Computed values

At the PBE0@PBE level, Sn3GeSi2N8 (Pm) (+1.5% biaxial strain in the (010) plane) shows a calculated energy band gap of 2.9 eV. According to PBEsol, InNbO4 (Pban) has a calculated energy band gap of 2.0 eV. According to HSEsol, Hg2SSe (P3m1) (+1.5% uniaxial strain along [0001], other dimensions held) has a calculated energy band gap of 0.0 eV. At the r2SCAN+rVV10 level, 3R-AlCuO2 shows a calculated energy band gap of 2.3 eV. At the LDA level, NbW2MoSe8 (niobium tungsten molybdenum selenide) (No. 25) (uniaxial strain ε = -1.2% along [001]) shows a calculated energy band gap of 0.0 eV. According to r2SCAN, a nanosheet of In6SSe5 (εxx = +2%, other strain components zero, x ∥ shortest lattice vector) has a calculated energy band gap of 1.8 eV. According to TPSS, AlB2InSb4 (No. 8) has a calculated energy band gap of 0.0 eV. At the SCAN level, the Ni-Cu-Al compound NiCuAl (No. 107) shows a calculated energy band gap of 0.0 eV.